{"compound": "gas-phase dissociation SF6⁺ (in loosely held pieces) → SF5 + F⁺", "method": "ωB97M-V//ωB97X-D3(BJ)", "remark": "not checked against measurements", "D(0 K) [eV]": 7.90}
{"compound": "wurtzite GaN with Zn on 8.33% of the cation sites and Nb on 4.17% of the cation sites", "system": "stress-free, one quasi-random Ga42Zn4Nb2N48 cell", "method": "r2SCAN+rVV10", "remark": "not checked against measurements", "clamped static relative permittivity perpendicular to the c axis": 10.24, "clamped static relative permittivity along the c axis": 11.44}
{"compound": "TiO2 in the amorphous state", "system": "one H2 molecule, single-cell bottleneck in a ring containing 5 titanium and 5 oxygen atoms, center-to-nearest-atom distance 1.83 Å in the pristine glass, closest approach 1.97 Å between H and O", "method": "rev-vdW-DF2 on r2SCAN+rVV10 geometries", "remark": "not checked against measurements; a learned potential made the glass; for the intact gas, which may also react with the glass", "activation energy of permeability (peak of the lowest-barrier path across the glass, gas-phase reference) [eV]": 1.58, "ETS − E_min for diffusion (TS: highest point of the easiest path through the glass, min: lowest-energy site) [eV]": 1.33}
{"compound": "zinc-blende gallium monoarsenide", "space_group": "No. 216", "system": "Zn_{Ga} defect, defects of charge -1 at 1 × 10²⁰ cm⁻³, no scattering by free electrons or holes", "method": "r2SCAN + T-matrix and Boltzmann transport", "remark": "this method missed its lab check on dopants that give free carriers; the change in the bonds probably reaches beyond the atoms calculated", "⟨τph-def⁻¹⟩ at 0.5 THz (mass difference only) [ns⁻¹]": 4.3e-05, "⟨τph-def⁻¹⟩ at 1 THz (mass difference only) [ns⁻¹]": 0.00084, "⟨τph-def⁻¹⟩ at 1.5 THz (mass difference only) [ns⁻¹]": 0.0066, "⟨τph-def⁻¹⟩ at 2 THz (mass difference only) [ns⁻¹]": 0.054, "⟨τph-def⁻¹⟩ at 3 THz (mass difference only) [ns⁻¹]": 0.18, "⟨τph-def⁻¹⟩ at 4 THz (mass difference only) [ns⁻¹]": 0.029}
{"compound": "SiIN(C(CH3)(NCH3))(CH3) adsorbed on Si-terminated MnP-type RhSi(011) (axes b < a < c)", "method": "rev-vdW-DF2", "remark": "this method missed its lab check", "formation energy w.r.t. CH4(g), NH3(g), SiH4(g), HI(g) and H2(g) [eV]": 0.52}
{"compound": "α-cristobalite SiO2(101) with 4.9 Q3 silanols (single Si-OH) per nm²", "system": "reaction O-HfCl3* + tBuOH → O-HfCl2(OtBu)* + HCl (co-reactant's ligand exchange; following O-H* + HfCl4 → O-HfCl3* + HCl; the grafted Hf is bonded to one O and one OH of the surface), 1.63 nm² slab cell", "method": "r2SCAN+rVV10", "R(H-Cl) in the transition-state geometry, new bond [Å]": 1.67, "R(Hf-O) in the transition-state geometry, new bond [Å]": 2.05, "TS bond length of the O–H bond that is cleaved [Å]": 1.10, "TS bond length of the Hf–Cl bond that is cleaved [Å]": 3.64, "lower bound on ν_imag at the transition state [cm-1]": 49}
{"compound": "titanium diboride", "space_group": "No. 191", "system": "Si_{i} diffusion", "method": "optB86b-vdW on r2SCAN geometries", "remark": "not checked against measurements; may not be converged with the cell's size", "solution energy at the highest saddle point, relative to bulk Si [eV]": 11.25}
{"compound": "amorphous In-Ga oxide (In:Ga = 1:1)", "system": "In atom (neighbours O at 2.10, 2.12, 2.23, 2.23, 2.24, 2.40 and 2.60 Å; nearest metal Ga at 3.00 Å; 4.77 Å from the defect) at an O vacancy (charge +1; the missing O was bonded to 3 In and 1 Ga; nearest metals Ga at 2.1 Å, In at 2.1 Å, In at 2.3 Å, In at 2.5 Å and Ga at 3.3 Å)", "method": "HSE06 on r2SCAN geometries", "remark": "not checked against measurements; a learned potential made the glass; this method's Ga and In couplings were 30 to 70% too small in two measured radicals; the isotropic part lacks core polarization; this form is never the stable one in HSE06", "isotropic part of the ¹¹⁵In hyperfine tensor [MHz]": 122, "¹¹⁵In hyperfine interaction along the principal axis of weakest coupling [MHz]": 119, "intermediate-magnitude principal value of the ¹¹⁵In hyperfine tensor [MHz]": 119, "largest-magnitude principal value of the ¹¹⁵In hyperfine tensor [MHz]": 127}
{"compound": "copper incorporated at one Si lattice site 1.5 Å beneath the IrSi(011) surface (Si-terminated)", "system": "axis convention b < a < c", "method": "r2SCAN+rVV10 on rescaled rev-vdW-DF2 geometries", "remark": "the same calculation in rev-vdW-DF2 missed its lab check on pure metals", "substitution energy of Cu for Si relative to bulk Cu and bulk Si [eV]": 2.63, "segregation energy relative to the equivalent site 4.5 Å below the surface (negative if this site is favored) [eV]": -0.09}
{"compound": "monoclinic zirconium(IV) oxide", "space_group": "No. 14", "system": "vacancy-assisted diffusion of substitutional nitrogen on oxygen sites, path: the lowest for long-range travel within one plane, charge +1", "method": "DFT-HSE06", "remark": "not checked against measurements", "migration energy [eV]": 2.23}
{"compound": "wurtzite Al0.75Sc0.25N with Ca on 12.5% of the cation sites and compensating vacancies on 4.17% of the N sites", "system": "stress-free, one quasi-random Al30Sc12Ca6N46 cell, uniform polarization reversal through the layered hexagonal structure", "method": "r2SCAN+rVV10", "remark": "includes an atom's hop to another site", "average anion displacement relative to the cations [Å]": 0.868, "effective charge per anion over the polarisation reversal path [e]": -3.06}
{"compound": "bare Ru(0001) surface", "system": "N atom (bonded to 2 C and Zr, and to Ru of the surface; one of 3 alike) of intact adsorbed ZrCp(NMe2)3, surface coverage 0.99 nm⁻²", "method": "PBEsol ΔSCF on r2SCAN+rVV10 geometries", "remark": "not checked against measurements", "N 1s binding energy shift relative to N bonded to 2 C and Zr in gas-phase CpZr(NMe2)3, with the work function of the adsorbate-free surface added [eV]": 1.06}
{"compound": "InGaZnO4 in the amorphous state", "system": "O atom (bonded to 2 In, 1 Ga and 1 Zn; 2.96 Å from the defect) at an O vacancy (charge +2; the missing O was bonded to 3 In; nearest metals In at 2.1 Å, In at 2.2 Å, In at 2.2 Å, Zn at 3.0 Å and In at 3.2 Å)", "method": "DFT-r2SCAN", "remark": "not checked against measurements; a learned potential made the glass; without the cell's charged background, about 0.2 eV higher per unit of positive charge; with the core hole its sign may differ", "initial-state O 1s core-level shift (CLS) from the mean O binding energy in the defect-free film [eV]": -0.35, "initial-state O 1s core-level binding energy shift relative to the same atom in the defect-free structure [eV]": -0.04}
{"compound": "Si–N bond scission by NH4⁺/HF2⁻ in water for the Si(NH2)3-NHSiH3 cluster model of silicon nitride", "system": "3 extra explicit H2O, [preassociated etchant] = 1 M, associative mechanism", "method": "ωB97M-V/C-PCM//B3LYP-D4", "remark": "this method missed its lab check; the change with temperature is unreliable; probably overstates the barrier, as another protonated group would leave first; ωB97M-V's Si-N barriers are far below those from measured etch rates", "lg(k/s⁻¹) per bond from Eyring theory at 80 °C and c(preassociated etchant) = 1 mol/L": 5.9}
{"compound": "In-Ga-Zn oxide (amorphous, 1:3:2 metal atomic ratio)", "system": "O atom (bonded to 1 In, 1 Ga and 1 Zn; 3.36 Å from the defect) at interstitial H (charge -1; as H on metal; nearest metals Ga at 1.6 Å, Zn at 2.0 Å, Ga at 2.6 Å, Ga at 2.9 Å and Ga at 3.0 Å)", "method": "HSE06 on r2SCAN geometries", "remark": "such values missed their lab check; a learned potential made the glass; usually not the lowest form at this charge", "¹⁷O quadrupolar coupling constant C_Q [MHz]": 4.97}
{"compound": "Ir-Ir contact between fcc (111) faces with interfacial N at 12.1 at/nm²", "system": "stack given from the bottom upwards, close-packed rows parallel, two leads in alignment", "method": "DFT-r2SCAN", "remark": "an idealized interface", "Q_Bader/A of the N [e/nm²]": -10.5}
{"compound": "cluster of 3 Bi atoms on Si(111) terminated by a single H on each top Si atom", "system": "most favorable adsorption geometry found, cluster unreacted with the surface", "method": "r2SCAN+rVV10", "remark": "this method missed its lab check", "cohesive energy per atom of the adsorbed cluster, including its bonding to the surface, vs. free atoms (positive = bound) [eV]": 1.61}
{"compound": "BN", "space_group": "F-43m", "system": "F on N's site, neutral, 1e20 defects/cm³", "method": "r2SCAN + T-matrix and Boltzmann transport", "remark": "this method missed its lab check; rough, as a distortion around the defect is nearly unstable", "κ_lat at room temperature with the defects modeled as pure mass disorder [W/(m·K)]": 764, "κ_lat at room temperature with the defect modeled as a pure force-constant perturbation [W/(m·K)]": 324}
{"compound": "gaseous HSCH2CH2S", "method": "ωB97M-V//ωB97X-D3(BJ)", "remark": "not checked against measurements", "adiabatic IE with rearrangement upon ionization [eV]": 6.65}
{"compound": "gas-phase reaction BiMe3 + HF → BiMe2F + CH4", "method": "r2SCAN-D4//PBE0-D3(BJ)", "remark": "not checked against measurements; the barrier from the reactants' complex may be much higher", "enthalpy of activation at 298 K (one step, relative to separated reactants) [kJ/mol]": 75.3}
{"compound": "polar Pca2₁ phase of HfO2 with 6.25 cat.% Al and 6.25 cat.% Ta", "system": "zero pressure, one Hf28Al2Ta2O64 SQS", "method": "HSE06 on r2SCAN+rVV10 geometries", "remark": "not checked against measurements", "calculated band gap (counting any defect levels) [eV]": 5.44}
{"compound": "reactant complex of the gas-phase reaction Hf(N(CH3)2)3Cp + SiH3NHSiH3 → Hf(N(SiH3)2)(N(CH3)2)3 + CpH", "system": "singlet; second reactant: a molecular model of an imide bridge; surface modeled: silicon nitride", "method": "ωB97X-D3(BJ)", "H-C bond distance (bond that forms during the reaction) [Å]": 3.06, "bond order (Mayer) of the H–C bond formed on going from reactants to products": 0.00}
{"compound": "SiClOH* → OH* + SiCl* on Si-terminated tetragonal MoSi2(112)", "method": "rev-vdW-DF2", "remark": "this method missed its lab check; the surface itself rearranges", "activation barrier relative to the adsorbed reactant [eV]": 0.43}
{"compound": "SiH2 on clean α-Al2O3(0001)", "system": "molecularly adsorbed at 0.73 per nm²", "method": "r2SCAN+rVV10", "remark": "not checked against measurements; at best metastable, as a reacted form is lower in r2SCAN+rVV10", "adsorption energy, defined as E(adsorbate/surface) − E(surface) − E(free adsorbate) [eV]": -2.51}
{"compound": "In-Ga-Zn oxide (amorphous, 1:1:4 metal atomic ratio)", "system": "Zn atom (neighbours O at 1.96, 1.98, 1.99 and 2.01 Å; nearest metal Zn at 2.89 Å; 2.5 Å from the defect) at interstitial H (charge +1; as a hydroxyl; nearest metals Zn at 2.3 Å, Zn at 2.5 Å, Zn at 2.5 Å, In at 2.6 Å and Ga at 2.7 Å)", "method": "LAK ΔSCF on r2SCAN geometries", "remark": "not checked against measurements; a learned potential made the glass; without the cell's charged background, about 0.2 eV higher per unit of positive charge", "core-electron binding energy shift ΔCEBE of Zn 2p from the Zn mean in the defect-free film [eV]": 0.37}
{"compound": "Ta", "space_group": "Im-3m", "system": "free-standing 0.5 nm thick (100) film, 3 atomic layers", "method": "PBEsol on rescaled r2SCAN geometries", "remark": "not checked against measurements", "energy per atom relative to the bulk crystal at 0 K [eV/atom]": 1.226, "excess energy per unit nominal surface area at 0 K [J/m2]": 2.73}
{"compound": "3-layer MoSe2 with AbA BcB CaC stacking", "system": "registry given bottom first, anions in caps, symmetric dual-gate FET doping, electronic T = 300 K, frozen ions, top-minus-bottom vacuum offset with both sides extrapolated to the slab center (halfway between the outermost atoms)", "method": "DFT (LDA)", "remark": "the same calculation in r2SCAN+rVV10 missed its lab check", "electrostatic potential difference across the stack at a hole concentration of 3×10¹³ cm⁻² [mV]": -83.2, "electrostatic potential difference across the stack at a hole concentration of 1×10¹³ cm⁻² [mV]": -117.9, "electrostatic potential difference across the stack at a hole concentration of 0.3×10¹³ cm⁻² [mV]": -132.4, "potential step at zero carrier density [mV]": -139.0, "electrostatic potential difference across the stack at an electron concentration of 0.3×10¹³ cm⁻² [mV]": -130.0, "electrostatic potential difference across the stack at an electron concentration of 1×10¹³ cm⁻² [mV]": -110.7}
{"compound": "Zn2SnO4", "space_group": "P4122", "system": "interstitial Cl, with the pure elements as reservoirs", "method": "rev-vdW-DF2 with HSE06 band edges", "remark": "a lower state may be missing; not checked against measurements", "defect formation enthalpy with the Fermi energy at midgap [eV]": 2.89, "stable charge state q at midgap EF [e]": 1}
{"compound": "the reaction Rh(CH2CHCH2)* → Rh* + CH2CHCH2* on Al/Rh-terminated RhAl(110)", "method": "RPBE//rev-vdW-DF2", "remark": "DFT didn't follow the whole path", "activation barrier relative to the adsorbed reactant [eV]": 1.31}
{"compound": "a single Mo adatom on Fe(100)", "method": "RPBE", "shortest distance to an Fe atom at the most stable adsorption site [Å]": 2.40, "height above the topmost atom of the clean surface at the most stable adsorption site [Å]": 1.30, "QTAIM (Bader) charge at the minimum-energy site [e]": 0.02, "absolute Hirshfeld spin moment of the adatom at its most stable site [μ_B]": 1.43}
{"compound": "Mo(110), with half a layer of O in threefold hollows (2×1) versus methylated amorphous SiO2 (a model of SiOCH), with 2.8 Si-CH3 and 1.4 OH per nm²", "system": "initial uptake of tricarbonyl(2,3-dimethylbutadiene)ruthenium with no inhibitor, under 10 Pa of precursor", "method": "transition-state theory on rev-vdW-DF2//r2SCAN+rVV10 (no better than guessing on published processes)", "remark": "this method missed its lab check on sticking probabilities; first steps on ideal surfaces, not a film's selectivity; one patch of a glass that a learned potential made; the slab may have a lower form; this approach missed its lab check on selectivity; uptake on O-covered Mo may be too high; uptake on SiOCH may be too low", "log10 of the uptake rate on O-covered Mo over that on SiOCH (150 °C)": 14.3}
{"compound": "diamond (carbon)", "system": "N_{C} defect, defect charge 0, point group C3v", "method": "PBEsol at r2SCAN's lattice", "interatomic distance d_N–C from the defect N, averaged over 3 adjacent C atoms [Å]": 1.474}